| Crystal | System | Functional | Remark | Result |
|---|---|---|---|---|
| w-AlN:Ga with Ga at 8.33% of cation sites | σ = 0, monodomain, single SQS configuration, Al44Ga4N48 | r2SCAN meta-GGA | not checked against measurements | piezoelectric constant e33 1.37 C/m²; piezoelectric constant e31 -0.56 C/m²; piezoelectric constant e15 -0.31 C/m²; piezoelectric constant e31,f of a clamped film -0.93 C/m² |
| polar orthorhombic (Pca21) ZrO2 with Sc on 6.25% of the cation sites and compensating vacancies on 1.56% of the O sites | ε_biax = -2%, (001) film, one Zr30Sc2O63 SQS, monodomain, axes: 1 long, 3 along P (P = 0 in fluorite) | r2SCAN meta-GGA | not checked against measurements; functionals disagree widely | piezoelectric constant e33 -0.55 C/m² |
| Ca-doped polar orthorhombic (Pca2_1) Hf0.5Zr0.5O2 with Ca on 3.12% of cation sites, compensating vacancies on 1.56% and uncompensated vacancies on 3.12% of the O sites | fully relaxed (zero stress), one Zr16Hf15CaO61 SQS realization, single ferroelectric domain, Voigt axes 1 ∥ long lattice vector and 3 ∥ P counted from fluorite | HSE06 hybrid DFT | not checked against measurements | piezoelectric constant e33 -0.97 C/m²; piezoelectric constant e31 -1.35 C/m²; piezoelectric constant e32 -1.26 C/m²; piezoelectric constant e15 -0.09 C/m²; piezoelectric constant e24 0.64 C/m² |
| wurtzite AlN with La on 33.3% of the cation sites | (0001) film at -3% biaxial strain, one quasi-random Al32La16N48 cell, single domain | DFT-LDA | not checked against measurements; functionals disagree widely | piezoelectric constant e33 0.68 C/m² |
| polar orthorhombic (Pca21) HfO2 with Ca on 3.12% of the cation sites and compensating vacancies on 1.56% of the O sites | ε_biax = -3%, (001) film, one Hf31CaO63 SQS, monodomain, axes: 1 long, 3 along P (P = 0 in fluorite) | DFT-LDA | not checked against measurements; functionals disagree widely | piezoelectric constant e33 -0.59 C/m² |
| polar orthorhombic (Pca21) ZrO2 with La on 6.25% of the cation sites and Nb on 6.25% of the cation sites | ε_biax = -2%, (001) film, one Zr28La2Nb2O64 SQS, monodomain, axes: 1 long, 3 along P (P = 0 in fluorite) | DFT-LDA | not checked against measurements | piezoelectric constant e33 -1.59 C/m²; piezoelectric constant e31 -0.56 C/m²; piezoelectric constant e32 -1.70 C/m²; piezoelectric constant e15 0.04 C/m²; piezoelectric constant e24 1.16 C/m² |
| w-Ga0.75Sc0.25N:Lu with Lu at 8.33% of cation sites | σ = 0, monodomain, single SQS configuration, Ga32Sc12Lu4N48 | DFT (PBEsol) | not checked against measurements | piezoelectric constant e33 1.88 C/m²; piezoelectric constant e31 -0.55 C/m²; piezoelectric constant e15 -0.26 C/m²; piezoelectric constant e31,f of a clamped film -1.58 C/m² |
| wurtzite GaN with Zn on 6.25% of the cation sites and Mo on 2.08% of the cation sites | stress-free, one quasi-random Ga44Zn3MoN48 cell, single domain | DFT (PBEsol) | not checked against measurements | piezoelectric constant e33 0.74 C/m²; piezoelectric constant e31 -0.45 C/m²; piezoelectric constant e15 -0.27 C/m²; piezoelectric constant e31,f of a clamped film -0.64 C/m² |
| wurtzite-type AlN with boron substituted on 4.17% and gadolinium on 4.17% of the cation sites | σ = 0, monodomain, single SQS configuration, Al44B2Gd2N48 | DFT (PBEsol) | not checked against measurements | piezoelectric constant e33 1.59 C/m²; piezoelectric constant e31 -0.61 C/m²; piezoelectric constant e15 -0.36 C/m²; piezoelectric constant e31,f of a clamped film -1.14 C/m² |
| wurtzite-type GaN with zinc substituted on 25% and silicon on 25% of the cation sites | σ = 0, monodomain, single SQS configuration, Ga24Zn12Si12N48 | DFT-LDA | not checked against measurements | piezoelectric constant e33 0.84 C/m²; piezoelectric constant e31 -0.43 C/m²; piezoelectric constant e15 -0.31 C/m²; piezoelectric constant e31,f of a clamped film -0.65 C/m² |
| wurtzite AlN with Mg on 16.7% of the cation sites and Ta on 8.33% of the cation sites | (0001) film at +2% biaxial strain, one quasi-random Al36Mg8Ta4N48 cell, single domain | r2SCAN meta-GGA | not checked against measurements | piezoelectric constant e33 2.29 C/m²; piezoelectric constant e31 -0.44 C/m²; piezoelectric constant e15 -0.13 C/m²; piezoelectric constant e31,f of a clamped film -1.52 C/m² |
| wurtzite AlN with Ca on 8.33% of the cation sites and Si on 8.33% of the cation sites | (0001) film at -1% biaxial strain, one quasi-random Al40Ca4Si4N48 cell, single domain | r2SCAN+rVV10 | not checked against measurements | piezoelectric constant e33 1.32 C/m²; piezoelectric constant e31 -0.58 C/m²; piezoelectric constant e15 -0.45 C/m²; piezoelectric constant e31,f of a clamped film -1.00 C/m² |
| Hf-doped wurtzite ZnO with Hf on 4.17% of cation sites and charge-compensating vacancies on 4.17% of cation sites | σ = 0, monodomain, single SQS configuration, Zn44Hf2O48 | DFT (PBEsol) | not checked against measurements; the gap is narrow, which makes responses unsure | piezoelectric constant e33 0.93 C/m²; piezoelectric constant e31 -0.60 C/m²; piezoelectric constant e15 -0.46 C/m²; piezoelectric constant e31,f of a clamped film -1.16 C/m² |
| wurtzite AlN with Er on 33.3% of the cation sites | stress-free, one quasi-random Al32Er16N48 cell, single domain | r2SCAN+rVV10 | not checked against measurements | piezoelectric constant e33 2.09 C/m²; piezoelectric constant e31 -0.77 C/m²; piezoelectric constant e15 -0.37 C/m²; piezoelectric constant e31,f of a clamped film -1.89 C/m² |
| polar orthorhombic (Pca21) Hf0.5Zr0.5O2 with Sr on 3.12% of the cation sites and compensating vacancies on 1.56% of the O sites | (111) film at +3% biaxial strain, one quasi-random Zr16Hf15SrO63 cell, single domain, axis 1 the long one and 3 along the polarization as counted from fluorite | r2SCAN meta-GGA | not checked against measurements; functionals disagree widely | piezoelectric constant e33 -1.94 C/m² |
| polar orthorhombic (Pca21) Hf0.5Zr0.5O2 with La on 6.25% of the cation sites and compensating vacancies on 1.56% of the O sites | ε_biax = 0%, (111) film, one Hf15Zr15La2O63 SQS, monodomain, axes: 1 long, 3 along P (P = 0 in fluorite) | DFT (PBEsol) | not checked against measurements | piezoelectric constant e33 -1.40 C/m²; piezoelectric constant e31 -1.48 C/m²; piezoelectric constant e32 -1.59 C/m²; piezoelectric constant e15 -0.28 C/m²; piezoelectric constant e24 0.67 C/m² |
| Hf0.5Zr0.5O2 in the polar orthorhombic Pca2_1 phase | ε_biax = +1%, (111) film, one Hf16Zr16O64 SQS, monodomain, axes: 1 long, 3 along P (P = 0 in fluorite) | r2SCAN meta-GGA | not checked against measurements | piezoelectric constant e33 -1.34 C/m²; piezoelectric constant e31 -2.29 C/m²; piezoelectric constant e32 -1.74 C/m²; piezoelectric constant e15 -0.38 C/m²; piezoelectric constant e24 0.68 C/m² |
| ZrO2 in the polar orthorhombic (Pca2₁) phase with anion-site N (3.12%) and compensating vacancies on 1.56% of the O sites | (111) layer strained 0% along both in-plane axes, Zr32O61N2 cell, single ferroelectric domain, long axis labeled 1, polarized along axis 3 relative to the fluorite structure | DFT (PBEsol) | not checked against measurements | piezoelectric constant e33 -1.23 C/m²; piezoelectric constant e31 -1.25 C/m²; piezoelectric constant e32 -1.54 C/m²; piezoelectric constant e15 -0.19 C/m²; piezoelectric constant e24 0.74 C/m² |
| wurtzite-type AlN with calcium substituted on 16.7% and silicon on 16.7% of the cation sites | σ = 0, monodomain, single SQS configuration, Al32Ca8Si8N48 | DFT-LDA | not checked against measurements; functionals disagree widely | piezoelectric constant e33 1.32 C/m² |
| polar orthorhombic (Pca21) ZrO2 with Sn on 6.25% of the cation sites | stress-free, one quasi-random Zr30Sn2O64 cell, single domain, axis 1 the long one and 3 along the polarization as counted from fluorite | r2SCAN+rVV10 | not checked against measurements | piezoelectric constant e33 -2.04 C/m²; piezoelectric constant e31 -2.41 C/m²; piezoelectric constant e32 -2.15 C/m²; piezoelectric constant e15 -0.36 C/m²; piezoelectric constant e24 0.62 C/m² |
| polar orthorhombic (Pca21) HfO2 with Al on 6.25% of the cation sites and compensating vacancies on 1.56% of the O sites | ε_biax = -2%, (001) film, one Hf30Al2O63 SQS, monodomain, axes: 1 long, 3 along P (P = 0 in fluorite) | DFT-LDA | not checked against measurements | piezoelectric constant e33 -0.41 C/m²; piezoelectric constant e31 0.09 C/m²; piezoelectric constant e32 -1.32 C/m²; piezoelectric constant e15 0.19 C/m²; piezoelectric constant e24 1.13 C/m² |
| w-ZnO:Mg with Mg at 50% of cation sites | σ = 0, monodomain, single SQS configuration, Zn24Mg24O48 | DFT (PBEsol) | not checked against measurements | piezoelectric constant e33 1.48 C/m²; piezoelectric constant e31 -0.64 C/m²; piezoelectric constant e15 -0.45 C/m²; piezoelectric constant e31,f of a clamped film -1.49 C/m² |
| w-GaN:Sc with Sc at 33.3% of cation sites | σ = 0, monodomain, single SQS configuration, Ga32Sc16N48 | r2SCAN+rVV10 | not checked against measurements | piezoelectric constant e33 1.75 C/m²; piezoelectric constant e31 -0.56 C/m²; piezoelectric constant e15 -0.26 C/m²; piezoelectric constant e31,f of a clamped film -1.50 C/m² |
| polar orthorhombic (Pca21) Hf0.5Zr0.5O2 with La on 12.5% of the cation sites and W on 6.25% of the cation sites | fully relaxed (zero stress), one Hf13Zr13La4W2O64 SQS realization, single ferroelectric domain, Voigt axes 1 ∥ long lattice vector and 3 ∥ P counted from fluorite | HSE06 hybrid DFT | not checked against measurements | piezoelectric constant e33 -1.83 C/m²; piezoelectric constant e31 -3.18 C/m²; piezoelectric constant e32 -1.43 C/m²; piezoelectric constant e15 -0.35 C/m²; piezoelectric constant e24 0.36 C/m² |